First-principles data

DFT (r2SCAN) run on Ba4CaF10 (I4/m) finished: gap slope with pressure = 60.4 meV/GPa, calculated gap slope with log volume = -3.92 eV, calculated least direct gap slope with log volume = -4.26 eV, hydrostatic bulk modulus = 64.9 GPa
r²SCAN+U run on tetragonal TaCrGaO6 (P42nm) finished: gap slope with pressure = 5.9 meV/GPa, calculated gap slope with log volume = -1.42 eV, calculated least direct gap slope with log volume = -1.51 eV, log moment slope with log volume = 0.79, hydrostatic bulk modulus = 241 GPa
DFT (r2SCAN) run on monoclinic KCaN3H6 (P21/c) finished: gap slope with pressure = 236 meV/GPa, calculated gap slope with log volume = -3.59 eV, calculated least direct gap slope with log volume = -3.64 eV, hydrostatic bulk modulus = 15.2 GPa
DFT (r2SCAN) run on triclinic VPb2O2F5 (P-1) finished: gap slope with pressure = -55.5 meV/GPa, calculated gap slope with log volume = 3.00 eV, calculated least direct gap slope with log volume = 2.87 eV, hydrostatic bulk modulus = 54.1 GPa